First-principles data

rhombohedral HfBi2CaO6 in R3, rhombohedral | r2SCAN meta-GGA (remark: signs depend on the cell's orientation) | second harmonic generation (SHG) coefficient d31 6.97 pm/V | second harmonic generation (SHG) coefficient d33 5.12 pm/V | second harmonic generation (SHG) coefficient d22 2.75 pm/V | second harmonic generation (SHG) coefficient d11 2.10 pm/V
monoclinic MnCrP2O8 in P2_1/m, monoclinic, 300 K | r2SCAN+U | phonon frequency below which 50% of the heat is carried 68 1/cm | phonon frequency below which 90% of the heat is carried 164 1/cm
orthorhombic WNbSr2N5 in Cmc2_1, orthorhombic | r2SCAN meta-GGA (remark: signs depend on the cell's orientation) | e15 0.12 C m⁻² | e24 0.15 C m⁻² | e31 -0.66 C m⁻² | e32 0.17 C m⁻² | e33 0.25 C m⁻²
rhombohedral NaN3 in R-3m, rhombohedral | r2SCAN meta-GGA | largest ω_LO among the polar modes 2274 1/cm